the Nb-Co-Ga-Bi compound Nb2Co2GaBi (I-42d, No. 122) was studied in HSE06 + SOC, where its undoped conductivity over relaxation time (600 K) equals 3.7e-05 ×10¹⁸ per Ω m s and its undoped conductivity over relaxation time (900 K) equals 0.0047 ×10¹⁸ per Ω m s.

Within r²SCAN with HSE06 band edges, a Co_W center in beta-La2WO6 (Wyck. 4a, frac. coords. 0.05 0.73 0.82, most defect-favoring growth limit) (remark: further charges may be stable) is found to have a formation energy with Fermi level at valence band top (charge +2) of 0.51 eV, a formation energy with Fermi level at valence band top (charge +1) of 1.68 eV, a formation energy with Fermi level at valence band top (charge 0) of 2.45 eV, a formation energy with Fermi level at valence band top (charge -1) of 3.77 eV, a formation energy with Fermi level at valence band top (charge -2) of 5.83 eV and a formation energy with Fermi level at valence band top (charge -3) of 8.51 eV.

GaSb/In0.125Al0.875As0.25Sb0.75 on GaSb(001) was studied in HSE06 + SOC, where its electron barrier from the first layer into the second equals 0.403 eV.

Rb2VCl4 (I4/mmm) was studied in r²SCAN + SOC, where its magnetic anisotropy constant equals 0.0048 MJ/m³ and its magnetic anisotropy energy equals 0.0059 meV per magnetic atom.

Within r2SCAN meta-GGA, MgIr4Ge6 (magnesium iridium germanide) (I-42m, No. 121) is found to have a quadrupole coupling size (Ir) of 114 MHz and a highest NQR line (Ir) of 57.6 MHz.

Au-197 Moessbauer spectrometry of Ba-Sr-Au compound BaSrAu (P3m1, No. 156) was studied in r²SCAN+rVV10, where its quadrupole splitting (Au) equals 0.23 mm/s, its field gradient Vzz (Au) equals 2.17 ×10²¹ V/m² and its field gradient's asymmetry (Au) equals 0.00.

AgMg2AlS4 (I-42m) was studied in r2SCAN meta-GGA, where its hole polaron mass equals 3.3 m_e.

Sr2Ir12Si7 (strontium iridium silicide) (P-6, No. 174) was studied in r2SCAN meta-GGA, where its universal anisotropy index equals 0.63.